Ho2Ir in Pnma | r²SCAN | theoretical density: 12.26 g/cm3 | signed distance to the hull of all other phases (positive above): 15 meV per atom | total DOS at the Fermi energy: 0.89 per eV per atom
La3Pd2O6 in I4/mmm | r²SCAN | theoretical density: 7.44 g/cm3 | signed distance to the hull of all other phases (positive above): 86 meV per atom | E_coh: 6.01 eV per atom | total DOS at the Fermi energy: 0.14 per eV per atom